1. Janus SnSSe (space group P3m1), +1.5% biaxial strain in the (0001) plane: DFT-LDA (remark: doubtful) hole effective mass (harmonic mean over directions) 0.532 mₑ
2. Cd₄HfSnO₈ (space group P2/m), pressurized to 7.5 GPa: GGA-PBEsol (remark: doubtful) hole effective mass (harmonic mean over directions) 1.706 mₑ
3. ordered Sc₀.₆Al₀.₄N (space group R3̄m), +2.4% biaxial strain in (0001), no Poisson relaxation: GGA-PBE hole effective mass (harmonic mean over directions) 0.447 mₑ, ΔE vs. the undeformed cell 19.01 meV per atom, half-trace of the in-plane stress tensor (compression negative) 11.95 GPa
4. HfSiC2 (space group P3m1): GGA-PBE hole effective mass (harmonic mean over directions) 1.102 mₑ
5. Hf2Pt2S7Se (space group Cm): GGA-PBEsol hole effective mass (harmonic mean over directions) 0.501 mₑ
6. La₃YO₆ (space group Cm): DFT-LDA (remark: doubtful) hole effective mass (harmonic mean over directions) 2.060 mₑ
7. HfTiS4 (space group P-4m2): GGA-PBEsol (remark: doubtful: the gap is so narrow that the bands may be inverted) hole effective mass (harmonic mean over directions) 0.234 mₑ
8. ordered MoSe₀.₅Te₁.₅ (space group P3m1): PBE+D2 hole effective mass (harmonic mean over directions) 1.440 mₑ
9. Ba₃HfZr₂O₉ (space group Cmmm), +3% biaxial strain in (001), no Poisson relaxation: GGA-PBE (remark: doubtful) hole effective mass (harmonic mean over directions) 1.222 mₑ
10. Mg₄Zn₃O₇ (space group Cm), uniaxially strained by -1.5% along [001]: DFT-LDA hole effective mass (harmonic mean over directions) 1.335 mₑ
11. Cd₂HgF₆ (space group Immm), (100)-plane biaxial strain: +1%: DFT-LDA (remark: doubtful) hole effective mass (harmonic mean over directions) 4.847 mₑ
12. Pb₃Hg₂Se₅ (space group C2/m): r2SCAN meta-GGA (remark: doubtful: the gap is so narrow that the bands may be inverted) hole effective mass (harmonic mean over directions) 0.477 mₑ
13. Cs₂SiCl₂F₄ (space group I4/mmm), (110)-plane biaxial strain: -1%: vdW-DF-C09 hole effective mass (harmonic mean over directions) 1.758 mₑ, ΔE vs. the undeformed cell 0.515 meV per atom, half-trace of the in-plane stress tensor (compression negative) -0.412 GPa
14. α-plumbous oxide: r2SCAN+rVV10 (remark: doubtful) hole effective mass (harmonic mean over directions) 2.173 mₑ
15. ordered LiTa₀.₅Nb₀.₅O₃ (space group P4/mmm): r2SCAN+rVV10 (remark: doubtful) hole effective mass (harmonic mean over directions) 1.661 mₑ
16. GeHf₂N₄ (space group I4̄2d): GGA-PBE hole effective mass (harmonic mean over directions) 0.749 mₑ, modulus of rigidity (Hill average) 69.06 GPa, isotropic Young's modulus in the Voigt–Reuss–Hill (VRH) scheme 179.2 GPa, elastic tensor component C11 229.0 GPa, elastic tensor component C12 141.9 GPa
17. In2SbBr (space group Cm): PBE+D3(BJ) (remark: doubtful) hole effective mass (harmonic mean over directions) 0.524 mₑ
18. goethite (HFeO2) (space group Pnma), +1% uniaxial strain along [100]: GGA-PBE hole effective mass (harmonic mean over directions) 1.465 mₑ, maximum site-projected spin moment 3.404 Bohr magnetons, ΔE vs. the undeformed cell 0.394 meV per atom, uniaxial normal stress (compression negative) 1.468 GPa [experiment: unstrained HFeO2 (α (goethite), Pnma): ordered moment 4 μB (for Fe)]
19. Cu₃NbSe₂S₂ (space group Cmm2), (001)-plane biaxial strain: -1%: GGA-PBE hole effective mass (harmonic mean over directions) 0.687 mₑ, ΔE vs. the undeformed cell 1.490 meV per atom, half-trace of the in-plane stress tensor (compression negative) -0.963 GPa
20. Zn₆S₅Se (space group P3m1), (0001)-plane biaxial strain: +1.5%: GGA-PBEsol hole effective mass (harmonic mean over directions) 0.402 mₑ, ΔE vs. the undeformed cell 3.821 meV per atom, half-trace of the in-plane stress tensor (compression negative) 2.214 GPa
21. silicon(IV) oxide (SiO₂) (space group Ima2): GLLB-SC (remark: doubtful) hole effective mass (harmonic mean over directions) 4.459 mₑ
22. cubic perovskite strontium tin oxide, uniaxial strain ∥ [111]: +2%, transverse dimensions constant: TPSS (remark: doubtful) hole effective mass (harmonic mean over directions) 1.016 mₑ
23. WSSe, two-dimensional structure, uniaxially strained by +2% along a shortest lattice vector: GFN1-xTB (tight binding) hole effective mass (harmonic mean over directions) 0.718 mₑ, ΔE vs. the undeformed cell 3.927 meV per atom, uniaxial membrane stress (negative in compression) 2.012 N/m
24. Sb8Se6Te5S, sheet, +1% biaxial strain in its plane: DFT-LDA hole effective mass (harmonic mean over directions) 0.253 mₑ, ΔE vs. the undeformed cell 0.969 meV per atom, average in-plane stress (tensile positive) 0.751 N/m